DD-r2SCAN predicts that the vacancy–Zn complex (V(N)–Zn(Ga)) in wurtzite gallium nitride (P6₃mc, #186) (μ_tot(q = +1) = 1 μB, μ_tot(q = 0) = 0 μB) (remark: one charge is never the lowest (negative U)) has a ΔQ in the one-dimensional configuration coordinate diagram (+1/0) of 3.65 amu^½ Å and a maximum ionic displacement between the +1 and 0 charge states of 0.26 Å.
binary-encounter-Bethe (BEB) theory on G0W0 levels//ωB97X-D3(BJ) gives gaseous SbBr2 (name: antimony dibromide) (remark: not checked against measurements) a Maxwellian electron-impact ionization rate coefficient at T_e = 2 eV of 6.9e-16 m³/s, a Maxwellian electron-impact ionization rate coefficient at T_e = 3 eV of 4.9e-15 m³/s, a Maxwellian electron-impact ionization rate coefficient at T_e = 5 eV of 2.7e-14 m³/s and a Maxwellian electron-impact ionization rate coefficient at T_e = 10 eV of 1.2e-13 m³/s.
rev-vdW-DF2 predicts that adsorbed NiCl₂ on NiSi(111) (mixed Ni/Si termination, Ni precoverage 7.8 nm⁻²) (1.16 nm² surface supercell) (remark: it may split as it lands) has an adsorbate net charge from Bader charge analysis of -0.82 e, an adsorption-induced work function change of 0.38 eV and a highest adsorbate normal-mode frequency (harmonic approximation) of 254 cm^-1.
PBEsol on HSE06 geometries predicts that an O vacancy (charge 0; 1.0 Å into the amorphous SiO2 from the interface; nearest its centre are Si at 1.2 Å, Si at 1.4 Å and O at 2.2 Å) in a stack of SiO₂/Si(111) (remark: atoms' shifts narrowly missed their lab check; one small model of the interface) has a defect-induced Si 2p core-level binding-energy shift without final-state effects, for an individual atom 1.2 Å from the defect centre of 0.15 eV, a defect-induced Si 2p core-level binding-energy shift without final-state effects, for an individual atom 1.4 Å from the defect centre of -0.34 eV, a defect-induced O 1s core-level binding-energy shift without final-state effects, for an individual atom 2.2 Å from the defect centre of 0.13 eV, a defect-induced O 1s core-level binding-energy shift without final-state effects, for an individual atom 2.4 Å from the defect centre of 0.10 eV, a defect-induced O 1s core-level binding-energy shift without final-state effects, for an individual atom 2.5 Å from the defect centre of 0.12 eV and a mean initial-state Si 2p core-level shift (CLS) in binding energy due to the defect for 2 atoms at 3.1 Å from its centre of 0.19 eV.
HSE06 predicts that Hg replacing Ti in antiferrodistortive STO (charge -1, spin 1/2, about C1 symmetry, nucleus: O with 1 Ti at 1.78 Å, 1 Hg at 2.24 Å and 3 Sr at 2.47 to 2.99 Å, 2.24 Å from the atom with the most spin) (remark: this charge is never the stable one; some of the distortion may be the host's own) has an isotropic hyperfine parameter a for ¹⁷O of 9.98 MHz, an anisotropic ¹⁷O hyperfine coupling constant b (A∥ = a + 2b) of 0.51 MHz, a ¹⁷O quadrupolar coupling constant C_Q of -1.44 MHz, a η_EFG of 0.42, an integrated spin magnetization in the atom's Voronoi volume of -0.008 electrons and a s-orbital spin population in the atom's PAW sphere of -0.001 electrons.
HSE06 gives Ga on Hf's site next to W on Hf's site in HfZrO4 (Pc) (polar orthorhombic phase, Hf and Zr in alternate (001) planes, charge -1, spin 1, about C1 symmetry, nucleus: Zr with 7 O at 2.02 to 2.31 Å, 3.41 Å from the atom with the most spin) (remark: hardly checked against measurements for such a metal; the isotropic part is numerically unsure by about 3 MHz; the isotropic part lacks core polarization) a smallest-magnitude principal value of the ⁹¹Zr hyperfine tensor of -4.95 MHz, a zirconium-91 principal hyperfine coupling (intermediate in magnitude) of -5.52 MHz and a largest-magnitude principal value of the ⁹¹Zr hyperfine tensor of -5.90 MHz.
r2SCAN-D4//ωB97X-D3(BJ) gives the product complex of the gas-phase protolysis V(N(CH3)2)4 + CH3OH → V(N(CH3)2)3(CH3O) + HN(CH3)2 (doublet) (remark: not checked against measurements) a H(298 K) − ΣH(free reactants, 298 K) of -57.3 kJ mol⁻¹.
HSE06 predicts that Hg on Mg's site in MgO (Fm-3m) (charge -1, spin 1/2, about Oh symmetry, nucleus: O with 6 Mg at 2.08 to 2.13 Å, 4.74 Å from the atom with the most spin, mean of 24 alike) has an isotropic hyperfine parameter a for ¹⁷O of -4.39 MHz, an anisotropic ¹⁷O hyperfine coupling constant b (A∥ = a + 2b) of -0.20 MHz, a ¹⁷O quadrupolar coupling constant C_Q of 0.50 MHz, a η_EFG of 0.28 and an integrated spin magnetization in the atom's Voronoi volume of 0.001 electrons.
TASK on r2SCAN geometries gives the F-43m phase of GaP with C-for-P substitution at 6.25% of the P positions (doping level 1.5×10²¹ cm⁻³) (neutral dopants arranged periodically, fixed undoped r2SCAN cell, without spin-orbit interaction) (remark: not checked against measurements) an rms hole–impurity matrix element times supercell volume at momentum transfer 0.81 Å⁻¹, 0.29 eV from the band edge of 8 eV Å³.
HSE06 on r2SCAN geometries predicts that Zn2SnO4 (P4122) with Hf on 6.25% of the Zn sites (1.5×10²¹ cm⁻³) (periodic array of neutral dopants, site beside 6 O, at the undoped r2SCAN lattice, site symmetry 2, no spin-orbit coupling) (remark: not checked against measurements; another form is close in energy, and other methods may prefer it) has a root-mean-square matrix element for electron scattering by dopants, multiplied by the cell volume, at wavevector transfer 0.81 Å⁻¹ and 1.69 eV from the band edge of 36 eV Å³.
optB86b-vdW on r2SCAN geometries gives Mn migration by the vacancy mechanism in TaN (P-6m2) (on N's site, paired with a vacancy of N) (remark: the same calculation in r2SCAN missed its lab check) an activation energy for diffusion with a frozen-in vacancy concentration of 2.91 eV.
rev-vdW-DF2 predicts that SiHSiH/Rh(100) (remark: an adsorbate has partly split) has an adsorbate net charge from Bader charge analysis of 1.40 e, a Δφ on adsorption at 1.16 nm² per adsorbate of -0.07 eV and a highest adsorbate normal-mode frequency (harmonic approximation) of 2087 cm^-1.
r2SCAN predicts that ZnTe (F-43m) with P on 6.25% of the Te sites (1.1×10²¹ cm⁻³) (periodic array of neutral dopants, at the undoped r2SCAN+rVV10 lattice, no spin-orbit coupling) (remark: the same calculation in HSE06 missed its lab check) has a Moss–Burstein shift from rigid-band doping of the pure host to the same hole concentration of 0.454 eV, an optical m* (undoped host, RBA, same hole density p) of 0.543 m₀ and an unscreened Drude plasma frequency of the pure host with equivalent rigid-band hole doping of 1.68 eV.
CCSD(T) with measured sublimation enthalpies predicts that the reaction Ir(hfac)(CO)2(g) + 1/2 N2H4(g) → Ir(s) + 2 CF3CHO(g) + HCN(g) + 2 CO(g) (hfac: hexafluoroacetylacetonate) has a Δ_rH(298 K) of 2.16 eV.
r2SCAN+rVV10 predicts that the reaction Cl* + H* → HCl(g) (recombinative desorption) at the two atoms of one dimer (Ga-Cl and P-H) on otherwise clean GaP(001)-2×4, mixed-dimer model (2.36 nm² surface cell) has a zero-point correction to the reaction energy to the separated products of -0.06 eV.
r2SCAN gives the Si–Ag complex (Si(Zn)–Ag(Zn)) in zincite (zinc oxide) (charge +1, C1 symmetry, local vibrational mode: the 3rd highest of 5) a fraction of the mode's kinetic energy localized on the defect's Si atom of 0.44, a fraction of the mode's kinetic energy on an O atom 1.67 Å from the defect's Si (larger fraction of 2 such atoms) of 0.31, a mode kinetic energy fraction on O at 1.66 Å from the defect's Si of 0.13, a KE(O)/KE(mode) for O at 1.67 Å from defect Si (lower ratio of 2 such atoms) of 0.09 and a tilt of the defect Si atom's oscillation direction away from the c-axis of 24 °.
r2SCAN+rVV10 gives a shorted capacitor of wurtzite Al0.67Sc0.33N (0001) between Ti-ended TiN(111) electrodes (8 cation planes thick, ordered alloy with zigzag chains of the rarer cation, rock-salt TiN strained to fit the film, single domain, with Si in place of all the outermost cations at its top interface, polarized toward the top interface, at the interface that the polarization points away from) (remark: not checked against measurements; the electrode is strained by up to 5.6%) a vertical distance between the outermost film cations and the electrode's surface plane of 2.47 Å, a buckling of the first electrode layer of 0.08 Å, a Bader charge summed over the near half of the electrode, per interface area of 5.79 e/nm², a mean N Bader charge (outermost N sites of the film) of -2.18 e and a furthest extent of the film's nitrogen beyond its last cation layer towards the electrode of 0.86 Å.
PBEsol on HSE06 geometries predicts that the Ti–C complex (Ti(In)–C(O)) in bixbyite indium(III) oxide (charge +2, spin 1/2, on the In site with 6 O at a mean 2.19 Å, about C1 symmetry, nucleus: Ti with 5 O at 1.97 to 2.07 Å and 1 C at 1.99 Å, part of the defect, 1.99 Å from the atom with the most spin) (remark: not checked against measurements) has a nuclear quadrupole coupling constant C_Q of ⁴⁷Ti of -35.5 MHz.
harmonic transition-state theory on rev-vdW-DF2 predicts that F–H bond cleavage in HF* on Si-terminated C54-TiSi₂(111) precovered to 15.4 F per nm² (1.36 nm² surface supercell) (remark: this method missed its lab check on clean surfaces' barriers; the surface itself rearranges; the layer rearranges into a lower form than its reference; the layer has a lower arrangement that the search missed; counts from the reactant's rearranged layer; may include a further rebuilding of the surface) has a log10 k_f(200 °C) in s⁻¹ of 7.2, a log10 k_f(300 °C) in s⁻¹ of 8.0 and a log10 k_f(400 °C) in s⁻¹ of 8.6.
LDA gives planar-constrained hexagonal h-AlN with 4.17% of the cations replaced by Sr and 4.17% by Zr (cell and ions relaxed to zero stress, single Al₄₄Sr₂Zr₂N₄₈ SQS cell) (remark: not checked against measurements) a relative energy (wurtzite phase = 0) of 195.0 meV per formula unit.
r2SCAN gives an O atom (bonded to 1 Ga and 3 Zn; 2.82 Å from the defect) (the higher in shift of 2 such) at an O vacancy (charge 0; the missing O was bonded to 4 Zn; nearest metals Zn at 1.5 Å, Zn at 1.6 Å, Zn at 1.9 Å, Zn at 2.2 Å and Zn at 3.1 Å) in amorphous Ga-Zn oxide (Ga:Zn = 1:2) (remark: not checked against measurements; a learned potential made the glass; with the core hole its sign may differ) an initial-state chemical shift of the O 1s binding energy from its mean in the defect-free film of 0.55 eV and an initial-state O 1s core-level shift (CLS) from the same atom's binding energy in the pristine structure of 0.11 eV.
DD-PBE0 on HSE06 geometries predicts that the Y–La complex (Y(Al)–La(Al)) in corundum (aluminum oxide) (charge +2, spin 1, about C1 symmetry, nucleus: Al with 5 O at 1.78 to 2.01 Å, 2.28 Å from the atom with the most spin) has a ²⁷Al quadrupolar coupling constant of 7.66 MHz and an integrated spin magnetization in the atom's Voronoi volume of -0.007 electrons.
rev-vdW-DF2 predicts that Os(CO)₄Cl₂(cr) (C2/c phase, molecular solid, 2 formula units in each primitive cell) (remark: this method missed its lab check on differences between like compounds; this functional's sublimation energies depend on the pseudopotentials) has a static sublimation energy without vibrational contributions of 91.0 kJ mol⁻¹, a ΔH_sub(298 K) of 85.8 kJ mol⁻¹, a cohesive energy of the crystal relative to unrelaxed molecules of 99.4 kJ mol⁻¹ and a negative of the monomer deformation energy in the crystal (−E_def) of -8.4 kJ mol⁻¹.
r2SCAN+rVV10 gives planar-constrained hexagonal h-GaN with 8.33% of the cations replaced by Li and 8.33% by Ta (cell and ions relaxed to zero stress, single Ga₄₀Li₄Ta₄N₄₈ SQS cell) an effective coordination of N atoms of 3.8 and an average first-shell bond length of N of 1.962 Å.
DD-r2SCAN gives Ta on Hf's site next to Y on Hf's site in monoclinic HfO2 (P21/c) (in its lowest form at each charge) (remark: not checked against measurements) a relaxation volume in charge state 0 of 3.2 Å^3, a biaxial strain coefficient of the formation energy, (001) plane, tensile strain positive, charge state q = 0 of -57 meV/% and a formation energy change per unit tensile strain under [100] uniaxial stress, defect charge 0 of -20 meV/%.
ωB97M-V//ωB97X-D3(BJ) gives the gas-phase reaction Mo(cyclo[CH2CHCHCHCHCHCH])(CO)2 + Si(OH)(OSiH3)3 → MoH(OSi(OSiH3)3)(cyclo[CH2CHCHCHCHCHCH])(CO)2 (second reactant: a molecular model of a lone silanol; surface modeled: silica) an Eckart κ(T) for the highest transition state at T = 100 °C of 1, an Eckart κ(T) for the highest transition state at T = 200 °C of 1, an Eckart κ(T) for the highest transition state at T = 300 °C of 1 and an Eckart κ(T) for the highest transition state at T = 400 °C of 1.
r2SCAN+rVV10 with HSE06 band edges gives interstitial Pt in orthorhombic antimony triselenide (Pnma, #62) (remark: a lower state may be missing) a ZPL (h⁺ capture at q = +1) of 0.75 eV.
r2SCAN predicts that an O atom (bonded to 2 In and 2 Zn; 3.40 Å from the defect) at interstitial H (charge -1; as a hydroxyl; nearest metals Zn at 2.4 Å, In at 2.8 Å, In at 2.9 Å, In at 3.0 Å and In at 3.1 Å) in amorphous indium zinc oxide with an atomic In:Zn ratio of 2:1 (remark: such values missed their lab check; a learned potential made the glass; metals trap two of the electrons, and in HSE06 such forms are almost never as stable as charge +1) has a ¹⁷O C_Q of 3.22 MHz and a quadrupolar asymmetry of 0.87.
HSE06 at r2SCAN's lattice predicts that an Al self-interstitial in wurtzite aluminum nitride (charge 0, Cs symmetry, atom: the defect's Al, with 3 N and 6 Al as neighbours) has a highest local vibrational mode (LVM) frequency with only this atom allowed to move (72-site supercell, single-k-point sampling) of 556 cm^-1.
HSE06 on r2SCAN geometries predicts that a Zn atom (neighbours O at 1.97, 1.99 and 2.00 Å; H at 1.71 Å; nearest metal Ga at 3.06 Å; 1.71 Å from the defect) at interstitial H (charge -1; as H on metal; nearest metals Zn at 1.7 Å, In at 1.8 Å, In at 2.6 Å, In at 3.3 Å and Ga at 3.7 Å) in amorphous In-Ga-Zn-O (In:Ga:Zn = 3:2:1) (remark: such values missed their lab check; a learned potential made the glass; usually not the lowest form at this charge; the sign means little, as η is near 1) has a nuclear quadrupole coupling constant C_Q of ⁶⁷Zn of -9.8 MHz and a quadrupolar asymmetry of 0.88.
r2SCAN + a Boltzmann size-effect model gives monoclinic cobalt monogermanide ((001) single crystal, transport along [010], fully diffuse surface scattering (p = 0)) (remark: not checked against measurements; its bulk resistivity comes from a calculation that missed its lab check) a line resistivity at 295 K (5 nm CD, aspect ratio 1) of 10.9 μΩ-cm, a line resistivity at 295 K (10 nm CD, aspect ratio 1) of 8.49 μΩ-cm and a line resistivity at 295 K (20 nm CD, aspect ratio 1) of 7.28 μΩ-cm.
LAK on r2SCAN geometries gives an O vacancy holding one H (charge 0; as H on metal; the missing O was bonded to 1 In, 2 Ga and 1 Zn; nearest metals Zn at 1.7 Å, Ga at 1.9 Å, Ga at 2.3 Å, In at 2.7 Å and Ga at 3.2 Å) in amorphous In-Ga-Zn-O (In:Ga:Zn = 1:3:6) (remark: not checked against measurements; a learned potential made the glass; it may ionize in a larger cell; this form is never the stable one in HSE06) a standard deviation σ of the entire In, Ga and H hyperfine pattern in ESR of 96.8 mT, an rms EPR linewidth ΔB_rms (whole pattern, In, Ga and H hyperfine structure, top-contributing nucleus left out) of 33.3 mT and a fractional spin participation ratio in a supercell of approximately 150 atoms of 0.047.